Computed values

the Cr<sub>5</sub>B<sub>6</sub> (081) surface (space group Cmmm, No. 65) was studied in r2SCAN, where its surface energy equals 2.75 J/m2.

Within r2SCAN, the thortveitite-type scandium pyrogermanate (111) surface is found to have a surface energy of 1.13 J/m2.

Within r2SCAN, the (211) surface of Cu3Se (space group I-43d) (remark: perhaps lowered by a distortion) is found to have a surface energy of 0.26 J/m2.

Within r2SCAN, the Be<sub>3</sub>CdTe<sub>4</sub> (110) surface (space group P-43m, No. 215) is found to have a surface energy of 0.32 J/m2.

The (001) surface of CsGdIr4Si4 (space group P4/mmm) was studied in r2SCAN, where its surface energy equals 0.35 J/m2.

the Pt<sub>3</sub>W (20-1) surface (space group C2/m, No. 12) was studied in r2SCAN, where its surface energy equals 2.51 J/m2.

the CdHgCuTe<sub>3</sub> (100) surface (space group C2/m, No. 12) was studied in r2SCAN+rVV10, where its surface energy equals 0.28 J/m2.

Within r2SCAN, the Al<sub>3</sub>FeMnSi (001) surface (space group Amm2, No. 38) (remark: may be polar) is found to have a surface energy of 1.76 J/m2.

the Ni<sub>2</sub>Sr<sub>2</sub>GeP (012) surface (space group P2<sub>1</sub>, No. 4) (spin polarization neglected) was studied in r2SCAN, where its surface energy equals 1.03 J/m2.

the AlPtSi (310) surface (space group Cmce, No. 64) was studied in r2SCAN, where its surface energy equals 1.61 J/m2.

Within r2SCAN+rVV10, the (201) surface of Mg2TlSn2As5 (space group P-4) (remark: may be polar) is found to have a surface energy of 0.78 J/m2.

Within r2SCAN, the RuNdSi<sub>2</sub> (001) surface (space group P2<sub>1</sub>/m, No. 11) is found to have a surface energy of 1.46 J/m2.

the Ni<sub>2</sub>La<sub>2</sub>S (0001) surface (space group R-3m, No. 166) (spin polarization neglected) was studied in PBEsol, where its surface energy equals 1.10 J/m2.

the bismuth oxytelluride (112) surface (space group I4/mmm, No. 139) was studied in r2SCAN+D4, where its surface energy equals 0.54 J/m2.

Within r2SCAN, the Al<sub>2</sub>Au<sub>4</sub>Zr (112) surface (space group I4/mmm, No. 139) is found to have a surface energy of 1.07 J/m2.

The (010) surface of Y2NiSi3Se (space group Cmcm) (no spin) was studied in r2SCAN, where its surface energy equals 0.42 J/m2.